| Crystal | Space group | Method | Result |
|---|---|---|---|
| Tl3BiSc2S6 | No. 12 | r2SCAN shifted to the HSE06 gap + SOC | calculated absorption onset energy minus bandgap 0.88 eV; threshold energy for direct absorption of 10 per micrometer 2.17 eV; direct optical absorption coefficient α at λ = 589 nm 8.9 per μm; η_max of an ideal 0.5 μm thick solar cell (direct transitions only) 11.4 % |
| double perovskite Ba2MgTeO6 | - | r²SCAN | stiffness matrix element C11 199 GPa; stiffness matrix element C12 89.4 GPa; stiffness matrix element C44 102 GPa |
| CsCeSeS | P-6m2 | r2SCAN+rVV10 | V/N 33.1 Å³/atom |
| MnGaPaO5 | No. 15 | r2SCAN+U | Ga–O nearest-neighbor distance 1.93 angstrom; Mn–O nearest-neighbor distance 2.01 angstrom; Pa–O nearest-neighbor distance 2.08 angstrom |